{"formula": "α-Al2O3", "sg": "R-3c", "case": "C on Al's site next to Mg on Al's site, charge +2, spin 1, about C1 symmetry, nucleus: Mg with 6 O at 1.94 to 2.25 Å, part of the defect, 1.97 Å from the atom with the most spin", "xc": "HSE06 hybrid DFT", "remark": "the isotropic part lacks core polarization", "principal ²⁵Mg hyperfine value (smallest in size) [MHz]": 0.91, "principal ²⁵Mg hyperfine value (middle in size) [MHz]": 1.38, "principal ²⁵Mg hyperfine value (largest in size) [MHz]": 1.48}
{"formula": "magnesia", "case": "boron-vacancy pair (B_Mg–V_O), charge +2, spin 1/2, about Cs symmetry, nucleus: Mg with 5 O at 2.03 to 2.21 Å, 3.05 Å from the atom with the most spin, mean of 2 alike", "xc": "HSE06 hybrid DFT", "remark": "the isotropic part lacks core polarization", "principal ²⁵Mg hyperfine value (smallest in size) [MHz]": -15.9, "principal ²⁵Mg hyperfine value (middle in size) [MHz]": -15.9, "principal ²⁵Mg hyperfine value (largest in size) [MHz]": -20.9}
{"formula": "beta-trisilicon tetranitride", "case": "magnesium-phosphorus pair (Mg_Si–P_Si), charge +1, spin 1, about C1 symmetry, nucleus: Mg with 4 N at 1.91 to 1.98 Å, part of the defect, 1.98 Å from the atom with the most spin", "xc": "HSE06 hybrid DFT", "remark": "the isotropic part lacks core polarization", "principal ²⁵Mg hyperfine value (smallest in size) [MHz]": 3.09, "principal ²⁵Mg hyperfine value (middle in size) [MHz]": 3.20, "principal ²⁵Mg hyperfine value (largest in size) [MHz]": 3.48}
{"formula": "gallium(III) nitride", "case": "lithium-magnesium pair (Li_Ga–Mg_Ga), charge -1, spin 1, about Cs symmetry, nucleus: Mg with 4 N at 2.02 to 2.05 Å, part of the defect, 2.04 Å from the atom with the most spin", "xc": "HSE06 hybrid DFT", "remark": "the isotropic part lacks core polarization", "principal ²⁵Mg hyperfine value (smallest in size) [MHz]": 0.88, "principal ²⁵Mg hyperfine value (middle in size) [MHz]": 1.97, "principal ²⁵Mg hyperfine value (largest in size) [MHz]": 2.06}
{"formula": "aluminium nitride", "case": "carbon-magnesium pair (C_N–Mg_Al), charge 0, spin 1, about Cs symmetry, nucleus: Mg with 3 N at 1.99 Å and 1 C at 2.24 Å, part of the defect, 2.24 Å from the atom with the most spin", "xc": "HSE06 hybrid DFT", "remark": "the ground state is unsure; the isotropic part lacks core polarization", "principal ²⁵Mg hyperfine value (smallest in size) [MHz]": 1.64, "principal ²⁵Mg hyperfine value (middle in size) [MHz]": 1.65, "principal ²⁵Mg hyperfine value (largest in size) [MHz]": -2.92}